Simulation summary

* HgTe (F-43m), Sn substituting for Te, 1 in 16: r2SCAN (remark: doubtful) substitution energy 1.4 eV
* gamma′-Ni3Al (Pm-3m), (311) surface, 5.3 Å film: PBEsol magnetic moment 0.2 μB/atom
* VAu (P21/m), (010) surface, 6.9 Å film: HSE06 calculated band gap 0.0 eV
* BaCaSbBr (R-3m), neutral Br vacancy, 32-atom cell, from the pure elements: r2SCAN formation energy 4.4 eV